First-principles data

Within r²SCAN+rVV10, atomic H adsorbed on α-cristobalite SiO2(101) with 4.9 F per nm² (0.61/nm² coverage) is found to have a shortest nonbonded H···Si distance between adsorbate H and surface Si of 3.29 Å.